formula, space group, case, theory, remark, Pt–As nearest-neighbour bond length for charge +1 [angstrom]
ordered Ga0.875Al0.125As, F-43m, "platinum at an interstitial site (Pt_i), ordered phase of the alloy", HSE, this charge state isn't settled, 2.47